First-principles data

Calculations on the gas-phase electron-impact dissociative ionization OsBr3 + e⁻ → Br⁺ + OsBr2 + 2e⁻ with CCSD(T)//ωB97X-D3(BJ) (remark: not checked against measurements) yield a thermochemical threshold energy at 0 K of 14.16 eV. With PBE0-D3(BJ)//ωB97X-D3(BJ), we obtain for the gas-phase DEA reaction AlCl(OH) + e⁻ → Al(OH) + Cl⁻ (remark: not checked against measurements) a thermochemical threshold energy at 0 K of -0.42 eV. With CCSD(T)//ωB97X-D3(BJ), we obtain for the gas-phase electron-impact dissociative ionization e + W(O)H → WO⁺ + H + 2e (remark: not checked against measurements; some of this molecule's thresholds have a large triples correction) a thermochemical threshold energy at 0 K of 10.54 eV. With B2GP-PLYP-D3(BJ)//ωB97X-D3(BJ), we obtain for the gas-phase dissociative ionization e⁻ + Sn(O)Me2 → Sn(O)Me⁺ (rearranged) + CH3 + 2 e⁻ (remark: not checked against measurements) a thermochemical threshold energy at 0 K of 7.60 eV.